Mg5TeSe3S (P3m1), (11-20) surface by r²SCAN -> surface formation energy 0.72 J m-2
Na₆Sn₂(BO₃)₄(SO₄) (Fd-3), (311) face by r²SCAN (remark: may be polar) -> surface formation energy 0.98 J m-2
Ru₂Pt(0001) slab (R-3m) by r²SCAN -> surface formation energy 1.27 J m-2
Pd₆Hg₂B(110) slab (Fm-3m) by r²SCAN -> surface formation energy 1.34 J m-2
Sr₅Si₂N₆(112) slab (C2/c) by r²SCAN -> surface formation energy 1.02 J m-2
Rb₂WO₄ (dirubidium tungstate) (C2/m), (11-1) face by r²SCAN -> surface formation energy 0.25 J m-2
Cs₁₂Ag₅BiCuTa₅Te₂₄(031) slab (F222) by r2SCAN+rVV10 -> surface formation energy 0.20 J m-2
Mg₂SeF₂(101) slab (I4₁/amd) by r²SCAN -> surface formation energy 0.55 J m-2